monoclinic SnWO5 [Pm, no. 6], ε_[001] = -3.6%, uniaxial; PBEsol; calculated minimum direct band gap: 1.040 eV
trigonal GaBP2 [P-3m1, no. 164]; r2SCAN+rVV10; cell volume per atom: 14.4 A^3/atom
cubic perovskite AgMgF3; r2SCAN; G_VRH: 45.58 GPa; polycrystalline Young's modulus (Hill): 118.0 GPa; elastic stiffness c11: 174.1 GPa; elastic stiffness c12: 56.36 GPa; elastic stiffness c44: 38.37 GPa
monoclinic lanthanum scandate [P21/m, no. 11]; MACE-MPA-0 (machine-learned potential); bulk modulus K: 96 GPa